Simulation summary

r2SCAN meta-GGA run on monoclinic Au2La6NPt (P21/c) finished: formation energy = -0.92 eV per atom
r2SCAN+rVV10 run on CaAl4Te7 (Pmn21) finished: calculated band gap = 2.14 eV
r2SCAN+rVV10 shifted to the HSE06 gap run on monoclinic C8H12N6O7 (P21) finished: onset of direct absorption at 1 per μm = 3.58 eV, calculated onset above band gap = 0.15 eV, onset of direct absorption at 10 per μm = 4.41 eV, direct absorption at 589 nm = 0.00 per μm, efficiency of an ideal solar cell 0.5 μm thick by direct absorption = 0.8 %
r2SCAN meta-GGA run on tetragonal Al2NbTi9 (P4/mmm) finished: resistivity times mean free path along worst axis = 18.1 ×10⁻¹⁶ Ω m²
r2SCAN+U run on triclinic Ca2CrO8Ta2 (P-1) finished: mean Bader basin volume (Ca) = 11.6 Å³, mean Bader basin volume (Cr) = 12.0 Å³, mean Bader basin volume (Ta) = 9.5 Å³, mean Bader basin volume (O) = 13.9 Å³
r2SCAN meta-GGA run on cubic Dy4Ga12Ni (Im-3m) finished: electrons per atom (filled shells, Ga 4p) = 2.0, band centre from the Fermi level (filled shells, Ga 4p) = -3.49 eV
r2SCAN meta-GGA run on orthorhombic Cu3S4Te (Pmn21) finished: electrons per atom (filled shells, Cu 3d) = 9.6, band centre from the Fermi level (filled shells, Cu 3d) = -2.44 eV, electrons per atom (filled shells, Te 5s) = 1.9, band centre from the Fermi level (filled shells, Te 5s) = -11.98 eV, electrons per atom (filled shells, Te 5p) = 3.2, electrons per atom (filled shells, S 3p) = 4.7
r2SCAN meta-GGA run on Ba6PtTi5O18 (P3m1) finished: r2SCAN gap without the coupling = 2.33 eV
HSE06 hybrid DFT run on orthorhombic CdCl5NaRb2 (Cmc21) finished: calculated band gap = 4.92 eV
r2SCAN+rVV10 run on monoclinic K2Rh2Se6U (C2/m) finished: largest spin moment within a sphere = 1.87 μB
r2SCAN meta-GGA run on rhombohedral CuF6Zn (R-3) finished: magnetic moment = 0.12 μB per atom
r2SCAN meta-GGA run on tetragonal Cs3H5Pt (P4/mbm) finished: electrons per atom (filled shells, Cs 5p) = 6.0, band centre from the valence band top (filled shells, Cs 5p) = -8.58 eV, electrons per atom (filled shells, Pt 5d) = 9.1, band centre from the valence band top (filled shells, Pt 5d) = -1.77 eV, electrons per atom (filled shells, H 1s) = 1.4, band centre from the valence band top (filled shells, H 1s) = -2.44 eV
r2SCAN+U run on Cu2SnV3(PO4)6 (P1) finished: field gradient Vzz (Sn) = 0.64 ×10²¹ V/m², field gradient's asymmetry (Sn) = 0.97
r2SCAN meta-GGA run on hexagonal AgAl3Ge2La3 (P-62m) finished: volume = 23.4 Å³ per atom
r2SCAN meta-GGA run on orthorhombic Co6Ga5Ta (Cmmm) finished: plasma frequency = 3.65 eV, rms Fermi velocity = 4.58 ×10⁵ m/s, resistivity times mean free path = 17.6 ×10⁻¹⁶ Ω m², lowest plasma frequency = 1.80 eV, highest plasma frequency = 4.65 eV, resistivity times mean free path along best axis = 10.9 ×10⁻¹⁶ Ω m²
r2SCAN meta-GGA run on orthorhombic Al4CuZr2 (Cmcm) finished: bulk modulus = 120 GPa